Compound; System; Method; Remark; ¹⁷O C_Q [MHz]; Electric-field-gradient (EFG) asymmetry η
a-InGaZnO₄ at a low density of 5.24 g/cm³; "O atom (bonded to 2 In and 2 Ga; 3.12 Å from the defect) at an O vacancy (charge 0; the missing O was bonded to 2 Ga and 1 Zn; nearest metals Ga at 1.4 Å, Ga at 1.6 Å, Zn at 2.2 Å, Ga at 3.3 Å and In at 3.3 Å)"; r²SCAN; "such values missed their lab check; a learned potential made the glass"; 3.76; 0.03